Task: estimate the anisotropic Eliashberg theory in r²SCAN result for Pt3La2Si (P2_1/m).
Answer: Tc (anisotropic Eliashberg, r2SCAN) 2.2 K

Q: What does r²SCAN+rVV10 give for In4BiTe3 (R-3m)?
A: The ρ_calc is 7.34 g/cm³, the E_hull (compound itself excluded from the hull) is 40 meV/atom, the E_coh per atom is 2.88 eV/atom and the N(EF) is 0.31 per eV per atom.

Task: estimate the HSE06 hybrid DFT result for ZrBaTe3 (Pnma).
Answer: calculated lowest direct bandgap 0.29 eV and calculated band gap with SOC 0.16 eV

Q: What does r²SCAN+rVV10 give for orthorhombic antiperovskite Sr3SiO?
A: The BTE-calculated LTC along the a axis at 300 K using r2SCAN is 2.77 W/m-K, the κ_lat,b (300 K, BTE, r2SCAN) is 2.72 W/m-K, the lattice thermal conductivity κL in the c direction at 300 K from the phonon BTE with the r2SCAN functional is 2.87 W/m-K, the κ-weighted median phonon MFP (r2SCAN, BTE, 300 K) is 7.4 nm, the Tr(κL)/3 of the isotopically pure material at 300 K (BTE, r2SCAN functional) is 2.81 W/m-K and the 4-phonon to total scattering rate ratio for heat-carrying modes (phonon BTE, r2SCAN, 300 K) is 14.6 %.

Task: estimate the r2SCAN meta-GGA result for a (211) slab of SnMg (P4/mmm).
Answer: E_vac − EF 3.9 eV

Task: estimate the r2SCAN meta-GGA result for MgSr2Li4Si2N6 (C2/m).
Answer: E_f -1.0 eV/atom

Task: estimate the PBEsol, with HSE06's band energies result for Cd2SiS4 (I-42m).
Answer: acoustic-mode share of the resistance to electron transport, to the nearest 5 percent 5 %, electron momentum scattering time 24 fs, electron mobility μe along the most favorable axis, from full electron–phonon matrix elements 160 cm² V⁻¹ s⁻¹, magnitude of the thermoelectric power α for electron doping of 10¹⁸ cm⁻³ within that model 300 uV/K, HSE06 electron DOS effective mass 0.26 m_e and percentage of hole resistivity due to acoustic phonon scattering (rounded to the nearest 5%) 5 %

Q: What does Boltzmann transport with scattering in proportion to the density of states (r²SCAN's bands fitted to HSE06's, with spin-orbit coupling) give for InSbTe3 (R3m) (temperature: 300, bands: hse06, doping: 19)?
A: The S (ne = 10¹⁹ cm⁻³, T = 300 K, τ⁻¹ ∝ DOS) is -180 uV/K and the thermoelectric power for 10¹⁹ holes/cm³ at 300 K in the DOS scattering model is 161 uV/K.

Q: What does r²SCAN, from the optical spectrum give for Rh6NaAs4 (P-6m2)?
A: The ωp,intra is 2.87 eV.

Task: estimate the r2SCAN meta-GGA result for Na5SbO5 (C2/m).
Answer: E_f -1.7 eV/atom

Task: estimate the HSE06 hybrid DFT result for CuCsTe3 (C2/c).
Answer: volume per atom 38 Å³ per atom

Task: estimate the r²SCAN, from the Fermi surface result for In2Au4Pd (I4/mmm).
Answer: mean intraband plasma frequency 6.69 eV

Task: estimate the r²SCAN+U+rVV10 result for In2V2O7 (C2/m).
Answer: E_f -2.2 eV/atom

Q: What does r2SCAN meta-GGA give for W2Ba3O9 (R-3c)?
A: The K0 is 77 GPa.

Task: estimate the r2SCAN meta-GGA result for Nb3KO8 (Cmcm).
Answer: r2SCAN high-frequency relative permittivity 3.88

Q: What does phonons alone in r²SCAN, at 300 K give for GaTi2Ge3 (Amm2)?
A: The mean free path of conduction electrons at 300 K with the r2SCAN meta-GGA is 10.5 nm.

Task: estimate the isotropic Eliashberg theory in r²SCAN result for TiSc4N5 (I4/mmm).
Answer: Tc (iso. Eliashberg, r2SCAN, incl. any SOC correction) 0.6 K

Task: estimate the r2SCAN meta-GGA result for Mg2BiAg3O6 (R-3c).
Answer: volume per atom 14 Å³ per atom

Q: What does r²SCAN+rVV10 give for HfTl2Te3 (P2_1/m)?
A: The modulus of rigidity (G) is 17 GPa and the Young's modulus E is 43 GPa.

Task: estimate the anisotropic Eliashberg theory in r²SCAN result for Li5CuAl2 (R3m) (spin-orbit: if heavy).
Answer: anisotropic Eliashberg Tc (r2SCAN, with any spin-orbit correction) 1.9 K

Task: estimate the at 0 K, r²SCAN result for LiRa3Zr5Ta3O21 (Cmc21).
Answer: largest clamped electro-optic coefficient 2.18 pm/V, largest clamped electro-optic figure of merit n³r/ε with ε along the field 0.57 pm/V and n³r^S in the optimum orientation 19.4 pm/V

Q: What does AMSET without the carriers' screening of phonons (r²SCAN's bands fitted to HSE06's, with spin-orbit coupling) give for ternary skutterudite Ge3Ir2Se3 (R-3)?
A: The AMSET-calculated hole mobility μh at 600 K is 187 cm² V⁻¹ s⁻¹, the maximum p-type power factor at 600 K from AMSET is 9.2 μW/(cm K²), the S (AMSET, p = 10¹⁹ cm⁻³, T = 600 K) is 193 uV/K, the peak p-type ZT at 600 K with an assumed lattice thermal conductivity is 0.41, the hole mobility μh at 600 K along the second-highest-mobility axis (AMSET) is 187 cm² V⁻¹ s⁻¹ and the polar optical phonon scattering rate of holes in the pure crystal at 600 K is 41.1 per ps.

Task: estimate the HSE06 hybrid DFT result for CaBe2N2 (I4/mcm).
Answer: calculated lowest direct bandgap 3.83 eV

Task: estimate the r2SCAN meta-GGA result for a (001) slab of Co4ThPr (Pmmm).
Answer: surface formation energy 1.6 J/m^2

Q: What does r2SCAN meta-GGA give for Sc2SeS2 (C2/m)?
A: The E_f is -2.1 eV/atom.

Task: estimate the anisotropic Eliashberg theory in PBEsol result for Ni2La2Li3 (Cmmm).
Answer: anisotropic Eliashberg Tc 2.0 K

Q: What does r2SCAN meta-GGA give for Cu3Na3P2 (R-3m)?
A: The modulus of rigidity (G) is 22 GPa and the Young's modulus E is 56 GPa.

Task: estimate the r2SCAN meta-GGA result for a (411) slab of Au3Tm3Sb4 (I-43d) (remark: may be polar).
Answer: surface formation energy 0.9 J/m^2

Task: estimate the r2SCAN meta-GGA result for α-AlLiO2 (R-3m) (temperature: 300, carriers: electrons, doping: 19).
Answer: best-to-worst-axis S²σ ratio at 300 K from AMSET, at the electron concentration that maximizes the best-axis S²σ 1.4, maximum figure of merit zT under electron doping at 300 K using an assumed lattice thermal conductivity 0.13, deformation potential Ξ of the conduction band 10.2 eV, high-frequency dielectric constant used as input to AMSET 2.9 and ε_static as supplied to AMSET 11.2

Task: estimate the TASK result for ZrAg2Te3 (C2/m).
Answer: calculated band gap Eg 0.8 eV

Task: estimate the r²SCAN+U, with HSE06's ε∞ result for Co4K10O9 (P1).
Answer: ω_max(Γ) with LO–TO splitting 682 cm⁻¹

Q: What does r2SCAN meta-GGA give for a (001) slab of Fe8Si (I4/mmm)?
A: The surface formation energy is 2.4 J/m^2.